First-principles data

oxygen adsorbed on Al(111) with a subsurface Re layer | the mean of r2SCAN and BEEF-vdW | O adsorption energy at 1/4 ML: -4.35 eV | O adsorption energy from 1/4 to 1/2 ML: -4.34 eV | O adsorption energy from 1/2 to 1 ML: -5.28 eV | change in work function at 1/4 ML: 0.55 eV | upright O vibration at 1/4 ML: 456 cm⁻¹ | energy of swapping the top two layers under oxygen: 1.4 eV/atom
a-SiO2 model A O diffusion path O→Si⁴⁺→O (site 125, θ(Si-O-Si) = 156° and 133°) | PET-MAD (a learned potential) | energy change in the hop: -0.344 eV | migration barrier: 1.59 eV
Se substituting for Si in plane 3 (site 4, 4 Si neighbors) at the a-Ti0.50Si0.50/Si interface, sample 14 | HSE06 + SOC | segregation energy from the bulk: -1.87 eV | shift of the electron barrier: -0.357 eV
O_ads on Ni/Co(0001) capped with one monolayer of Cu (strain = +1.5%) | BEEF-vdW (VASP) | O adsorption energy at 1/4 ML: -1.33 eV | change in work function at 1/4 ML: 1.19 eV
C hopping along O-Si⁴⁺-S(for O) at a thick Si(001)/SiO2 interface, model A (around 18: Si-O-Si 136° and 129°) at +6.0% strain | PET-MAD (a learned potential) | formation energy relative to the atom in crystalline Si: 4.25 eV | migration barrier: 1.41 eV
Σ11(332) GB in Mo with substitutional S at the compressed site | LDA (SIESTA, on a learned potential's structure, single-ζ) | specific resistance: 0.9057 fΩ m²
Ru grain boundary on (10-11) with interstitial hole 1 occupied by C | r2SCAN (our DFT code, on a learned potential's structure) | specific resistance: 0.6178 fΩ m²
oxygen on a monolayer of Tc on Ir on Re(0001) at +6% strain | PET-MAD (a learned potential) | O adsorption energy at 1/4 ML: -4.95 eV | O adsorption energy from 1/4 to 1/2 ML: -4.67 eV | O adsorption energy from 1/2 to 1 ML: -4.05 eV | upright O vibration at 1/4 ML: 480 cm⁻¹
In_Si defect coordinated to 2 Ge and 2 Si at site 1 in plane 3 of Si0.5Ge0.5/a-Ti0.62(Si,Ge)0.38 junction sample 1 | r2SCAN (VASP, relaxed) | segregation energy from the bulk: -0.231 eV | shift of the electron barrier: 0.331 eV | volume added by the dopant: 8.12 Å³
Σ11(113) GB in copper with a monovacancy at the compressed site in a 2-fold simulation cell | LDA (SIESTA, unrelaxed, basis: double-ζ polarised, transmission mesh ang: 130) | specific resistance: 0.2386 fΩ m²
selenium atom migrating via Si⁴⁺–N–Si⁴⁺, where nitrogen replaces the bridging oxygen, in the amorphous SiO2 network (structural model B, across 1, Si–O–Si angle of 114°) | r2SCAN (VASP, relaxed) | energy change in the hop: -0.114 eV | migration barrier: 0.675 eV
In for Si in plane 3 (site 2, with 4 Si as neighbours) at a contact of amorphous Ti0.50Si0.50 on Si, sample 26 | r2SCAN (VASP, relaxed) | segregation energy from the bulk: -1.32 eV | shift of the electron barrier: 0.295 eV | volume added by the dopant: 8.36 Å³
selenium dopant on germanium site 5 (surrounded by 1 Ti, 1 Ge and 2 Si) in an amorphous Ti0.50(Si,Ge)0.50 contact layer on Si0.5Ge0.5 (wide sample 1) | PET-MAD (a learned potential, unrelaxed) | segregation energy from the bulk: -1.59 eV
As substituting for Si in plane 2 (site 1, 4 Si neighbors) at the a-Ti0.33Si0.67/Si interface, sample 2 | HSE06 + SOC | segregation energy from the bulk: -1.04 eV | shift of the electron barrier: -0.327 eV
O/W(110) after exposure to 100 L of O2 at 350 K | r2SCAN (VASP, hop ceiling: 10) | adsorption energy of the last O atoms: -3.91 eV | mean O adsorption energy: -4.10 eV
S-doped Ru (11-23) GB (model 2, interstitial site 1) | DFT (r2SCAN) | segregation energy per defect: -2.96 eV | excess volume: 0.594 Å | specific resistance: 0.7575 fΩ m²
B-segregated Σ3(112) W GB (2-fold cell, interstitial site 1) | PET-MAD (a learned potential) | segregation energy per defect: -1.47 eV | boundary energy: -0.217 J/m² | excess volume: 0.339 Å
atomic oxygen on the Ru monolayer supported on Ag(111) at a strain of -4.5% | PET-MAD (a learned potential) | O adsorption energy at 1/4 ML: -4.33 eV | O adsorption energy from 1/4 to 1/2 ML: -3.91 eV | O adsorption energy from 1/2 to 1 ML: -3.08 eV | upright O vibration at 1/4 ML: 461 cm⁻¹
Sb for Si in plane 2 (site 4, with 3 Ti and 3 Si as neighbours) at a contact of amorphous Ti0.50Si0.50 on Si, sample 16 | a tunnelling model on r2SCAN (VASP, relaxed) | log10 of the contact resistivity in Ω cm²: -9.25
Ga substituting for Si in plane 2 (site 1, 4 Si neighbors) at the a-Ti0.33Si0.67/Si interface, sample 2 | PET-MAD (a learned potential, unrelaxed) | segregation energy from the bulk: 0.171 eV
scandium (0001) surface with adsorbed O atoms | BEEF-vdW (Quantum ESPRESSO) | O adsorption energy at 1/4 ML: -6.30 eV | O adsorption energy from 1/4 to 1/2 ML: -6.29 eV | change in work function at 1/4 ML: 0.20 eV | upright O vibration at 1/4 ML: 268 cm⁻¹
Cu Σ11(113) with C_i at GB site 2 and C_Cu at the loose GB site (cell ×4) | PET-MAD (a learned potential) | segregation energy per defect: -0.671 eV | boundary energy: -0.164 J/m² | excess volume: 0.451 Å
insertion reaction of Al(CH3) with the H3Si-F bond | MP2 (Psi4) | binding energy of the complex: 7.91 kJ/mol | insertion barrier: 34.85 kJ/mol | reaction energy: -175.75 kJ/mol
O2 on Ru(0001) at -3% strain, with oxygen at 3/4 ML | PET-MAD (a learned potential) | O2 dissociation barrier: 0.00 eV | O2 dissociative adsorption energy: -3.84 eV